Formula & Space group & Case & Functional & Remark & Result \\
\hline
NaLi2Sb & P63mc & - & DFT-LDA & - & longitudinal speed of sound in a polycrystal 4.243 km/s; transverse speed of sound in a polycrystal 2.562 km/s; elastic Debye temperature 303.0 K \\
A15 Mo3Si & Pm-3n & Ga substituting for Si, 1 in 8 & DFT (PBE) & - & lattice constant a 4.916 Å; mean distance from the doped site to its 12 nearest neighbours 2.768 Å; change in volume per atom 0.437 % \\
In4SeS3 & Pm-3m & - & r2SCAN meta-GGA & doubtful: the cell and its end members may not have kept one structure & energy of mixing from InSe and InS in the Fm-3m structure 7.541 meV/atom \\
InSc$_{2}$Y$_{2}$N$_{5}$ & R3m, no. 160 & - & PET-MAD-S 1.6 (machine-learned potential) & - & elastic constant C44 103.2 GPa; Poisson's ratio (Hill average) 0.221 \\
L12 PrPt3 & Pm-3m & - & DFT (PBEsol) & - & volume 17.3 Å³/atom \\
In$_{2}$CO & P3m1, no. 156 & - & revPBE+D3(BJ) & doubtful: it includes the strain energy of another functional's geometry & energy of formation -0.05 eV/atom \\
RbNaHI & P4mm & - & DFT (PBE) & - & volume 35.0 Å³/atom \\
chromium niobate & I4$_{1}$md, no. 109 & - & DFT (PBEsol) & - & net moment 0.50 μB/atom \\
hcp Cu & P63/mmc & (0001) surface, 8.2 Å film & r2SCAN meta-GGA & - & density of states within about 0.2 eV of the Fermi level 0.348 states/eV per atom \\
monoclinic aluminum niobate & C2/m, no. 12 & - & HSE06@PBE & - & calculated smallest direct gap 5.811 eV \\
TiHf$_{2}$C$_{3}$ & Immm, no. 71 & - & DFT (PBEsol) & - & density of states within about 0.4 eV of the Fermi level 0.158 states/eV per atom; Drude plasma energy (mean over directions) 3.491 eV; resistivity times mean free path, ρλ (mean over directions) 26.03 10⁻¹⁶ Ω m²; energy of mixing from TiC and HfC in the Fm-3m structure 47.01 meV/atom \\
CaHfIrZn & F-43m & (110) surface, 7.0 Å film & PET-OMat-S (machine-learned potential) & - & surface energy 0.82 J/m2 \\